Computed values

| compound | symmetry | system | method | mean atomic volume [Å³ per atom] |
|---|---|---|---|---|
| hexagonal NiRu3 | P-6m2 | +2% biaxial strain in the (0001) plane | PET-OMat-S (machine-learned potential) | 13.5 |
| GaAl2BAs4 | Cm | +2.4% uniaxial strain along [100] | r2SCAN | 20.7 |